Calculated properties

formula, symmetry, case, functional, remark, result
MgY2Ga2, P4/mbm, "(1 0 0) surface plane, 11.0 Å thick", hybrid DFT (HSE06), -, electronic DOS in a window of about ±0.2 eV centered on the Fermi energy 0.552 states/eV per atom
MnIr2Ni6, P-1, -, DFT-PBEsol, not the ground state, electronic DOS in a window of about ±0.2 eV centered on the Fermi energy 1.569 states/eV per atom; spin polarisation near the Fermi level 9.17 %; shear modulus (VRH average) 113.0 GPa; E_VRH 294.1 GPa; largest atomic spin magnetic moment 2.596 μB; Voigt-Reuss-Hill Poisson ratio ν_VRH 0.301
YbAuSb, P63mc, "(10-10) surface plane, 16.1 Å thick", r2SCAN+D4+SOC, "doubtful: the average over energy may be far from the value at the Fermi level itself, and can even change the other way", electronic DOS in a window of about ±0.2 eV centered on the Fermi energy 3.840 states/eV per atom
Ag5Cu4, Fmm2, "(0 1 0) surface plane, 5.9 Å thick", DFT (r2SCAN), -, electronic DOS in a window of about ±0.2 eV centered on the Fermi energy 0.338 states/eV per atom